Calculated properties

Formula & Space group & Functional & Energy of formation [eV/atom] & experimental value \\
\hline
monoclinic CsTl$_{2}$AtF$_{2}$ & #11 & r²SCAN+rVV10 & -1.79 & - \\
tetragonal SrCoAgP & #129 & r2SCAN & -0.60 & - \\
tetragonal TiNbPd$_{2}$ & #123 & r2SCAN & -0.42 & - \\
rhombohedral Fe$_{3}$Co$_{8}$Ga$_{5}$ & #166 & r2SCAN & -0.23 & - \\
monoclinic Y$_{8}$CoAg$_{2}$ & #8 & r2SCAN & -0.05 & - \\
triclinic KMg$_{2}$FeAlSi$_{3}$O$_{12}$ & #1 & r²SCAN+U & -2.85 & - \\
orthorhombic Nb$_{3}$Ni & #65 & r2SCAN & -0.06 & - \\
rhombohedral Ba$_{2}$MnTiS$_{6}$ & #166 & r2SCAN & -1.67 & - \\
V12IrGe3 & Pmmm & r2SCAN & -0.42 & - \\
orthorhombic Na$_{5}$BaCl$_{7}$ & #63 & r²SCAN+rVV10 & -2.33 & - \\
monoclinic YMg$_{5}$Pt$_{6}$ & #10 & r2SCAN & -0.94 & - \\
CePaN2Te & I4mm & r2SCAN & -1.94 & - \\
rhombohedral Cs$_{8}$H$_{3}$Br$_{4}$Cl & #166 & r²SCAN+rVV10 & -1.39 & - \\
Sr2MgAu4In3 & P-4m2 & r2SCAN & -0.62 & - \\
tetragonal CuAuZn$_{2}$ & #119 & r2SCAN & -0.17 & - \\
orthorhombic Ta$_{2}$NbMoTe$_{8}$ & #44 & r²SCAN+rVV10 & -0.41 & - \\
orthorhombic InCl (indium monochloride) & #63 & r²SCAN+rVV10 & -1.00 & InCl (P213): formation enthalpy -186.2 kJ/mol, or -0.9649 eV/atom (298.15 K) \\
Sr2NpZrS6 & P21/c & r²SCAN+rVV10 & -2.10 & - \\
Ba8Sr2Ga & C2/m & r2SCAN & -0.06 & - \\
tetragonal Y$_{2}$Cu$_{4}$GaSi$_{3}$ & #115 & r2SCAN & -0.58 & - \\
orthorhombic YPd$_{5}$Au$_{2}$ & #55 & r2SCAN & -0.50 & - \\
tetragonal V$_{2}$AuAl & #139 & r2SCAN & -0.37 & - \\
orthorhombic La$_{5}$RhBi$_{2}$ & #62 & r²SCAN+rVV10 & -0.92 & - \\
tetragonal YRh$_{4}$Sn$_{6}$ & #121 & r2SCAN & -0.60 & - \\
monoclinic Hf$_{2}$Zr$_{3}$Si$_{4}$ & #14 & r2SCAN & -0.87 & - \\
rhombohedral Ca$_{2}$AgAtO$_{6}$ & #146 & r2SCAN & -1.50 & - \\
monoclinic YInSe$_{3}$ & #11 & r²SCAN+rVV10 & -1.35 & - \\
Co2NiCu & P4mm & r2SCAN & 0.05 & - \\
tetragonal ZrNb$_{2}$Mn$_{3}$ & #123 & r2SCAN & 0.05 & - \\
Ti4Zn3Ga & Pmmm & r2SCAN & -0.34 & - \\
cubic K$_{3}$TeO$_{4}$F & #215 & r2SCAN & -1.81 & - \\
monoclinic CsTl$_{2}$PuBr$_{6}$ & #14 & r²SCAN+U & -1.61 & - \\